DFT results

formula & symmetry & system & theory & remark & substitution energy [eV] \\
\hline
Rb3AuBr2 & I4/mmm & Ba substituting for Rb (next to 4 Au and 2 Br), 1 in 15 & PBEsol & doubtful & -0.64 \\
Pd$_{14}$ZnAs & Amm2 & Rh dopant on a Pd site (site 1 of 7), 1 in 28 & r2SCAN+SOC & doubtful: it includes the strain energy of another functional's geometry & 0.57 \\